rhombohedral ScInY$_2$O$_6$ [R3] (under biaxial strain of -2% in the (10$\bar{1}$0) plane) was studied in PBEsol, where its c-axis length equals 14.25 Å, its theoretical density equals 5.622 g/cm^3, its average nearest-neighbour interatomic distance equals 2.106 Å, its distance from indium to the closest atom in its first coordination shell equals 2.107 Å, its maximum distance from In to its first-shell neighbors equals 2.274 Å and its strain along the (10$\bar{1}$0) plane normal equals 1.845 %.

Within r2SCAN, Pb2HgSn2Te5 [P4mm] is found to have a c-axis length of 16.06 Å, a theoretical density of 7.793 g/cm^3, an average nearest-neighbour interatomic distance of 3.098 Å, a distance from mercury to the closest atom in its first coordination shell of 2.880 Å and a maximum distance from Hg to its first-shell neighbors of 3.177 Å.

Within PBE, alpha-zirconium (under biaxial strain of -3% in the (10$\bar{1}$0) plane) is found to have a c-axis length of 5.019 Å, a theoretical density of 6.706 g/cm^3, an average nearest-neighbour interatomic distance of 3.085 Å, a distance from zirconium to the closest atom in its first coordination shell of 3.085 Å, a maximum distance from Zr to its first-shell neighbors of 3.277 Å and a strain along the (10$\bar{1}$0) plane normal of 3.191 %. In the lab, unstrained Zr (P63/mmc) shows a density of 6490 kg/m³, or 6.49 g/cm³ (343 K). In the lab, unstrained Zr (hcp, P63/mmc) shows a = 3.22, c = 5.123 Å.

Within PBE, SrCaRu2O6 [I-42m] (+3% biaxial strain in the (100) plane) is found to have a c-axis length of 8.243 Å, a theoretical density of 5.679 g/cm^3, an average nearest-neighbour interatomic distance of 2.119 Å, a distance from ruthenium to the closest atom in its first coordination shell of 2.001 Å, a maximum distance from Ru to its first-shell neighbors of 2.061 Å and a strain along the (100) plane normal of -2.845 %.

rutile TiO2 [P42/mnm] (+2% uniaxial strain along [100]) was studied in PBEsol, where its c-axis length equals 2.935 Å, its theoretical density equals 4.252 g/cm^3, its average nearest-neighbour interatomic distance equals 1.944 Å, its distance from oxygen to the closest atom in its first coordination shell equals 1.944 Å, its maximum distance from O to its first-shell neighbors equals 1.987 Å and its strain averaged over the two transverse directions equals -0.773 %. As measured, unstrained TiO2 (rutile, P42/mnm) has a = 4.593, c = 2.961 Å and a density of 4.25 g/cm³ (synthetic).

rhombohedral Mg$_2$Pt$_3$O$_8$ [R$\bar{3}$m] (under biaxial strain of +2% in the (10$\bar{1}$0) plane) was studied in PBEsol, where its c-axis length equals 14.80 Å, its theoretical density equals 8.104 g/cm^3, its average nearest-neighbour interatomic distance equals 2.039 Å, its distance from oxygen to the closest atom in its first coordination shell equals 2.001 Å, its maximum distance from O to its first-shell neighbors equals 2.249 Å and its strain along the (10$\bar{1}$0) plane normal equals -1.465 %.

tetragonal Mg$_3$Cd$_2$O$_5$ [I4/mmm] (under biaxial strain of +1.2% in the (100) plane) was studied in PBEsol, where its c-axis length equals 22.50 Å, its theoretical density equals 5.531 g/cm^3, its average nearest-neighbour interatomic distance equals 2.171 Å, its distance from magnesium to the closest atom in its first coordination shell equals 2.061 Å, its maximum distance from Mg to its first-shell neighbors equals 2.300 Å and its strain along the (100) plane normal equals -0.868 %.

tetragonal CoSbO$_4$ [I$\bar{4}$m2] (under biaxial strain of -1.6% in the (100) plane) was studied in PBE, where its c-axis length equals 9.191 Å, its theoretical density equals 5.806 g/cm^3, its average nearest-neighbour interatomic distance equals 1.925 Å, its distance from cobalt to the closest atom in its first coordination shell equals 1.882 Å, its maximum distance from Co to its first-shell neighbors equals 1.997 Å and its strain along the (100) plane normal equals 0.741 %.

Within PBE, tetragonal La$_2$RuCuSb$_4$ [P$\bar{4}$m2] (under biaxial strain of +1% in the (100) plane) is found to have a c-axis length of 10.34 Å, a theoretical density of 7.494 g/cm^3, an average nearest-neighbour interatomic distance of 2.951 Å, a distance from antimony to the closest atom in its first coordination shell of 2.646 Å, a maximum distance from Sb to its first-shell neighbors of 3.436 Å and a strain along the (100) plane normal of -0.984 %.

Within PBE, tetragonal Ga$_5$P$_2$As$_3$ [I$\bar{4}$m2] (-0.5% [100] uniaxial strain) is found to have a c-axis length of 28.29 Å, a theoretical density of 4.696 g/cm^3, an average nearest-neighbour interatomic distance of 2.436 Å, a distance from gallium to the closest atom in its first coordination shell of 2.404 Å, a maximum distance from Ga to its first-shell neighbors of 2.472 Å and a strain averaged over the two transverse directions of 0.106 %.

trigonal Mg$_3$Cd$_3$SeTe$_5$ [P3m1] (under biaxial strain of +3.6% in the (10$\bar{1}$0) plane) was studied in r2SCAN, where its c-axis length equals 23.07 Å, its theoretical density equals 4.514 g/cm^3, its average nearest-neighbour interatomic distance equals 2.777 Å, its distance from cadmium to the closest atom in its first coordination shell equals 2.728 Å, its maximum distance from Cd to its first-shell neighbors equals 2.895 Å and its strain along the (10$\bar{1}$0) plane normal equals -3.468 %.

Within r2SCAN, tetragonal CsRbSn$_2$Br$_6$ [P4/mmm] (under biaxial strain of +3% in the (100) plane) is found to have a c-axis length of 24.03 Å, a theoretical density of 3.722 g/cm^3, an average nearest-neighbour interatomic distance of 3.170 Å, a distance from bromine to the closest atom in its first coordination shell of 2.892 Å, a maximum distance from Br to its first-shell neighbors of 3.068 Å and a strain along the (100) plane normal of -0.796 %.